clean β-Ga2O3 (010) surface, ordered monolayer of the phosphonic acid C12H27O3P (R-PO(OH)2 → RPO3H* + H*, R = dodecyl, H* on a surface anion), grafting density 2.91 molecules/nm², 2 per simulation cell; r2SCAN+rVV10 on rev-vdW-DF2 geometries (remark: not checked against measurements; the uncoated surface has a lower, rebuilt form; protons moved, so the layer isn't quite the equation's product; includes a rearrangement of the surface); reaction energy per molecule (from the uncoated surface and the gas, negative if favourable) -5.10 eV
clean nickel (111) surface, ordered monolayer of the alcohol C10H5F17O (R-OH → RO* + ½ H2, R = 1H,1H,2H,2H-perfluorodecyl), grafting density 3.21 molecules/nm², 1 per simulation cell; rev-vdW-DF2 (remark: not checked against measurements); reaction energy per molecule (from the uncoated surface and the gas, negative if favourable) -1.21 eV; reaction energy per area (from the uncoated surface and the gas, negative if favourable) -3.9 eV/nm²; work function of the uncoated surface 5.38 eV
adsorbate-free AlN(10-10), ordered monolayer of the thiol C11H22S (R-SH → RS* + H*, R = undec-10-enyl, H* on a surface anion), grafting density 4.32 molecules/nm², 2 per simulation cell; rev-vdW-DF2 (remark: not checked against measurements); reaction energy per molecule (from the uncoated surface and the gas, negative if favourable) -3.77 eV; reaction energy per area (from the uncoated surface and the gas, negative if favourable) -16.3 eV/nm²
clean h-La2O3(0001) surface, ordered monolayer of the thiol C18H38S (R-SH → RS* + H*, R = octadecyl, H* on a surface anion), grafting density 2.99 molecules/nm², 2 per simulation cell; BEEF-vdW on rev-vdW-DF2 geometries (remark: not checked against measurements; includes a rearrangement of the surface); reaction energy per molecule (from the uncoated surface and the gas, negative if favourable) -1.96 eV